Task: estimate the MACE-MPA-0 (machine-learned potential) result for BiSbO2Se2 in Cmmm, #65 (remark: doubtful: it relaxed to a cell whose proportions differ from the given one's by over 8%).
Answer: volume per atom 22 Å^3/atom

Task: estimate the MACE-MPA-0 (machine-learned potential) result for CrWFe2Ga4Ge4 in I-42m (remark: without LO-TO splitting).
Answer: ω_max(Γ) 233 cm-1